Bi1 Ca1 Se4 Y1 (space group P2/m, #10) by HSE06 + spin-orbit coupling → intrinsic conductivity per unit relaxation time (σ/τ) along the best-conducting principal axis at T = 900 K 0.00049 ×10¹⁸ per Ω m s, undoped σ/τ along the second-best conducting axis at 900 K 0.00039 ×10¹⁸ per Ω m s, electrical conductivity divided by relaxation time (undoped, third-best conducting axis, 900 K) 0.00016 ×10¹⁸ per Ω m s
cubic antiperovskite Ca3SnO by r2SCAN meta-GGA → formation energy relative to the convex hull 0.0 meV/atom, cohesive energy per atom 4.28 eV/atom, ρ_calc 3.79 g/cm^3, formation energy E_f calculated with spin–orbit coupling (SOC) -1.808 eV/atom
Cs2ZrSe3 (space group Cmcm) by r2SCAN + spin-orbit coupling → conductivity-to-relaxation-time ratio (undoped, a direction, 900 K) 1.9e-05 ×10¹⁸ per Ω m s, b-axis electrical conductivity per relaxation time σ/τ of the undoped material at 900 K 2.9e-05 ×10¹⁸ per Ω m s, σ_cc/τ at zero doping and T = 900 K 0.0013 ×10¹⁸ per Ω m s
strontium nitride fluoride (space group Fd-3m, #227) by r2SCAN meta-GGA → strongest infrared line wavenumber 286 1/cm, integrated IR intensity (strongest peak) 1540 km/mol, sum of infrared (IR) band intensities 2677 km/mol, maximum polar-mode LO frequency ω_LO 479 1/cm
B1 Sc3 Sn1 (space group Pm-3m, #221) by PBEsol + spin-orbit coupling → resistivity ρ at 300 K 59.0 micro-ohm cm
MnCrVSe4 (space group Cm), at 300 K by r2SCAN meta-GGA (remark: metallic, and in good metals electrons carry most of the heat; the lattice part leaves out scattering by electrons, so may be too high) → lattice thermal conductivity 3.2 W/m-K, lattice thermal conductivity κ_l in the absence of isotopic disorder 3.3 W/m-K, lattice thermal conductivity including grain-boundary scattering (100 nm grains) 2.4 W/m-K, phonon thermal diffusivity D_ph 1.7 mm²/s, C_V 1.94 MJ/(m³ K), heat-capacity-weighted anharmonic linewidth (% of frequency) 1.7
Ga2 Sn1 Te1 (space group I-42d, #122), conduction electrons by HSE06 + spin-orbit coupling → peak τ-scaled power factor σS²/τ at 300 K under the constraint abs(S) ≥ 100 μV K⁻¹ 11 ×10¹⁰ W/(m K² s)
Au2 Cu1 F8 (space group P21/c, #14), evaluated at temperature T = 300 K by r2SCAN meta-GGA → median free path ℓ of the phonons that carry heat 13 nm, median phonon group velocity (heat-carrying modes) 1.6 km s⁻¹, median relaxation time of heat-carrying phonons 7.4 ps
F6 K3 N1 O3 Si1 (space group P63/mmc, #194) by r2SCAN meta-GGA → mean onsite force constant of the potassium atoms 38 N/m, mean onsite force constant of the silicon atoms 652 N/m, mean onsite force constant of the nitrogen atoms 943 N/m, mean onsite force constant of the oxygen atoms 372 N/m, mean onsite force constant of the fluorine atoms 178 N/m
Na2SiO3 (space group Cmc21), at 600 K by r2SCAN meta-GGA → κ_ph ∥ a 2.5 W/m-K, lattice thermal conductivity along the b axis 2.6 W/m-K, lattice thermal conductivity along the c axis 4.0 W/m-K
Ba1 Ga2 Ge2 Sr1 (space group P63/mmc, #194) by r2SCAN meta-GGA → high-energy cut-off of the phonon spectrum 30 meV
CuPt-ordered GaAlAs2 (space group R3m), holes by r2SCAN + spin-orbit coupling → maximum power factor divided by relaxation time at 300 K 9.3 ×10¹⁰ W/(m K² s), maximum power factor divided by relaxation time at 600 K 33 ×10¹⁰ W/(m K² s), maximum power factor divided by relaxation time at 900 K 64 ×10¹⁰ W/(m K² s)